{"formula": "a bilayer of α-In2Se3 (fourfold side down) on α-In2Se3 (fourfold side up) in AcBbA AbBcA stacking", "case": "under a vertical pressure of 4 GPa, sites lettered from the bottom, anions in capitals", "xc": "r2SCAN+rVV10", "remark": "not checked against measurements; a layer's own planes slip at some shifts, so it may keep its form only by symmetry", "energy (enthalpy) relative to AcBbA BcCaB stacking [meV per unit cell]": 351.23, "interlayer spacing between the facing atomic planes [Å]": 3.400}